Crystal; Symmetry; Case; Theory; Remark; Result
a-InZnO (In:Zn = 1:3); -; "Zn atom (with a share of the trapped electrons; neighbours O at 1.94, 2.03 and 2.13 Å; nearest metal Zn at 2.40 Å; 3.83 Å from the defect) at an O vacancy holding one H (charge -1; as H on metal; the missing O was bonded to 2 In and 2 Zn; nearest metals Zn at 1.8 Å, In at 2.0 Å, In at 2.3 Å, Zn at 2.4 Å and Zn at 3.3 Å)"; HSE06 ΔSCF on r2SCAN geometries; "not checked against measurements; a learned potential made the glass; it may ionize in a larger cell; metals trap two of the electrons, and in HSE06 such forms are almost never as stable as charge +1; without the cell's charged background, about 0.2 eV higher per unit of positive charge"; XPS chemical shift ΔEb of the Zn 2p level relative to its mean in the defect-free film -0.44 eV
a-InGaZnO (In:Ga:Zn = 1:2:1); -; "Zn atom (with a share of the trapped electrons; neighbours O at 1.89, 1.98 and 2.04 Å; nearest metal Ga at 2.38 Å; 3.44 Å from the defect) at an O vacancy holding one H (charge -1; as H on metal; the missing O was bonded to 1 In, 2 Ga and 1 Zn; nearest metals Zn at 1.8 Å, In at 2.2 Å, Ga at 2.4 Å, Ga at 3.1 Å and Zn at 3.4 Å)"; HSE06 ΔSCF on r2SCAN geometries; "not checked against measurements; a learned potential made the glass; it may ionize in a larger cell; metals trap two of the electrons, and in HSE06 such forms are almost never as stable as charge +1; without the cell's charged background, about 0.2 eV higher per unit of positive charge"; XPS chemical shift ΔEb of the Zn 2p level relative to its mean in the defect-free film -0.61 eV
a-InGaZnO (In:Ga:Zn = 1:3:6); -; "Zn atom (with a share of the trapped electrons; neighbours O at 1.95, 2.02 and 2.27 Å; nearest metal In at 2.60 Å; 3.53 Å from the defect) at interstitial H (charge -1; as a hydroxyl; nearest metals Zn at 2.4 Å, Zn at 2.5 Å, Zn at 2.6 Å, Ga at 2.6 Å and Zn at 3.0 Å)"; HSE06 ΔSCF on r2SCAN geometries; "not checked against measurements; a learned potential made the glass; metals trap two of the electrons, and in HSE06 such forms are almost never as stable as charge +1; includes a lasting rearrangement of the glass; without the cell's charged background, about 0.2 eV higher per unit of positive charge"; XPS chemical shift ΔEb of the Zn 2p level relative to its mean in the defect-free film -0.09 eV
low-density a-InGaZnO4 (ρ = 5.24 g/cm³); -; "Zn atom (with a share of the trapped electrons; neighbours O at 1.92, 1.93 and 2.37 Å; nearest metal Ga at 2.41 Å; 1.9 Å from the defect) at an O vacancy (charge 0; the missing O was bonded to 2 Ga and 1 Zn; nearest metals Ga at 1.7 Å, Ga at 1.8 Å, Zn at 1.9 Å, Zn at 2.9 Å and Zn at 3.6 Å)"; r2SCAN ΔSCF; "not checked against measurements; a learned potential made the glass"; XPS chemical shift ΔEb of the Zn 2p level relative to its mean in the defect-free film -0.18 eV
amorphous In-Zn oxide (In:Zn = 1:1); -; "Zn atom (with a share of the trapped electrons; neighbours O at 1.99, 2.01 and 2.05 Å; nearest metal Zn at 2.64 Å; 1.55 Å from the defect) at an O vacancy (charge 0; the missing O was bonded to 1 In and 3 Zn; nearest metals Zn at 1.5 Å, Zn at 1.7 Å, Zn at 1.7 Å, Zn at 2.7 Å and In at 3.0 Å)"; r2SCAN ΔSCF; "not checked against measurements; a learned potential made the glass; it may ionize in a larger cell; includes a lasting rearrangement of the glass"; XPS chemical shift ΔEb of the Zn 2p level relative to its mean in the defect-free film 0.02 eV
a-InGaZnO (In:Ga:Zn = 10:1:1); -; "Zn atom (neighbours O at 1.89, 1.96, 1.97 and 1.98 Å; nearest metal In at 2.91 Å), defect-free, melt-quenched sample 3"; r2SCAN ΔSCF; "not checked against measurements; a learned potential made the glass"; XPS chemical shift ΔEb of the Zn 2p level relative to its mean in the defect-free film 0.01 eV
diamond cubic silicon; #227; Zn_Si-Na_i, charge -1, atom: Zn with 4 Si at 2.28 to 2.45 Å and 1 Na at 2.46 Å, part of the defect; HSE06 ΔSCF on r2SCAN geometries; "such values missed their lab check, which had only other elements; one k-point can split like atoms by about 0.3 eV"; ΔEB(Zn 2p) relative to Zn_Si (q = -2) 0.53 eV
a-InGaZnO (In:Ga:Zn = 1:1:4); -; "Zn atom (neighbours O at 1.91, 1.96 and 2.02 Å; H at 1.65 Å; nearest metal Zn at 3.01 Å; 1.65 Å from the defect) at an O vacancy holding two H (charge 0; as two H on metals; the missing O was bonded to 4 Zn; nearest metals Zn at 1.9 Å, Zn at 2.0 Å, Zn at 2.1 Å, Zn at 2.1 Å and Zn at 3.7 Å)"; HSE06 ΔSCF on r2SCAN geometries; "not checked against measurements; a learned potential made the glass; includes a lasting rearrangement of the glass"; XPS chemical shift ΔEb of the Zn 2p level relative to its mean in the defect-free film -0.21 eV
a-InGaZnO (In:Ga:Zn = 5:1:6); -; "Zn atom (neighbours O at 1.95, 1.99, 2.01 and 2.06 Å; H at 1.86 Å; nearest metal Zn at 2.85 Å; 1.86 Å from the defect) at interstitial H (charge -1; as H on metal; nearest metals Zn at 1.9 Å, In at 2.0 Å, In at 2.2 Å, Zn at 3.2 Å and Ga at 3.3 Å)"; LAK ΔSCF on r2SCAN geometries; "not checked against measurements; a learned potential made the glass; usually not the lowest form at this charge; without the cell's charged background, about 0.2 eV higher per unit of positive charge"; XPS chemical shift ΔEb of the Zn 2p level relative to its mean in the defect-free film -0.21 eV
a-InGaZnO (In:Ga:Zn = 2:2:1); -; "Zn atom (neighbours O at 1.99, 2.03, 2.05, 2.09 and 2.44 Å; nearest metal Zn at 2.97 Å), defect-free, melt-quenched sample 6"; HSE06 ΔSCF on r2SCAN geometries; "not checked against measurements; a learned potential made the glass"; XPS chemical shift ΔEb of the Zn 2p level relative to its mean in the defect-free film 0.11 eV
zincite (zinc(II) oxide); -; Y_Zn, charge +1, atom: Zn with 4 O at 1.94 to 2.01 Å, 3.2 Å from the defect; PBEsol ΔSCF on r2SCAN geometries; such values missed their lab check, which had only other elements; change in zinc 2p binding energy from its perfect-crystal value 0.50 eV
a-InGaZnO (In:Ga:Zn = 3:1:2); -; "Zn atom (neighbours O at 1.94, 1.96, 2.11 and 2.18 Å; H at 1.78 Å; nearest metal Ga at 3.00 Å; 1.77 Å from the defect) at an O vacancy holding one H (charge +1; as H on metal; the missing O was bonded to 2 In, 1 Ga and 1 Zn; nearest metals Zn at 1.8 Å, In at 2.0 Å, In at 2.1 Å, Ga at 2.8 Å and Ga at 3.5 Å)"; r2SCAN ΔSCF; "not checked against measurements; a learned potential made the glass; without the cell's charged background, about 0.2 eV higher per unit of positive charge"; XPS chemical shift ΔEb of the Zn 2p level relative to its mean in the defect-free film 0.00 eV